{"formula": "Mo", "sg": "Im-3m", "case": "free-standing 1.82 nm thick (111) film, 20 atomic layers, 300 K, current along [10-1], by projection on atomic spheres", "xc": "r2SCAN", "share of the ballistic conductance (layer 7 from the top) [%]": 4.8, "share of the ballistic conductance (layer 8 from the top) [%]": 4.7, "share of the ballistic conductance (layer 9 from the top) [%]": 4.9, "share of the ballistic conductance (layer 10 from the top) [%]": 4.7}
{"formula": "hexagonal gallium mononitride", "case": "N vacancy, lowest-energy configuration for each charge state", "xc": "DD-r2SCAN", "remark": "not checked against measurements", "lowest principal value of the elastic dipole (positive if it expands the crystal) (charge +1, Fermi level at the valence band top) [eV]": -2.8, "middle principal value of the elastic dipole (positive if it expands the crystal) (charge +1, Fermi level at the valence band top) [eV]": -0.5, "highest principal value of the elastic dipole (positive if it expands the crystal) (charge +1, Fermi level at the valence band top) [eV]": -0.5}
{"formula": "amorphous indium-gallium oxide (3:1 In:Ga)", "case": "O atom (bonded to 2 In and 1 Ga; 3.30 Å from the defect) at an O vacancy (charge +2; the missing O was bonded to 2 In and 1 Ga; nearest metals In at 2.5 Å, In at 2.6 Å, Ga at 2.9 Å, Ga at 3.1 Å and In at 3.5 Å)", "xc": "r2SCAN", "remark": "not checked against measurements; a learned potential made the glass; without the cell's charged background, about 0.2 eV higher per unit of positive charge; with the core hole its sign may differ", "initial-state O 1s binding-energy shift (relative to its element's mean in the defect-free film) [eV]": 0.10, "initial-state O 1s binding-energy shift (relative to the same atom without the defect) [eV]": 0.16}
{"formula": "clean m-ZrO2(-111)", "case": "Si atom (bonded to N and 3 C) of intact adsorbed SiMe3(NMe2), θ = 0.75 nm⁻²", "xc": "r2SCAN on r2SCAN+rVV10 geometries", "Bader charge of Si (ground state) [e]": 2.84, "Bader charge of Si (with the core hole, counting its charge) [e]": 2.03, "adsorbate's gain of Bader electrons with the core hole (which overstates the charge transfer)": 0.10}